First-principles data

compound  case  functional  remark  absolute height of the 1st of 4 peaks in the oxygen K-edge absorption spectrum [Mb]  maximum cross-section σ_max of O K-edge absorption peak 2 of 4 [Mb]  O K-edge XANES peak cross-section (peak 3 of 4) [Mb]  peak absorption cross section σ_peak at the oxygen K edge (4th peak out of 4) [Mb]
amorphous InGaZnO4  O atom (neighbours Ga at 1.89 Å (which has 6 O), In at 2.11 Å (5 O), In at 2.26 Å (4 O); 2.88 Å from the defect) at an O vacancy (charge 0; the missing O was bonded to 2 In and 1 Ga; nearest metals Ga at 1.7 Å, In at 1.9 Å, In at 2.7 Å, In at 3.5 Å and In at 3.6 Å), 1 eV broadening, energy scale calibrated to ZnO's measured peak  LAK with a full core hole on r2SCAN geometries  not checked against measurements; a learned potential made the glass  0.41  1.09  0.74  0.69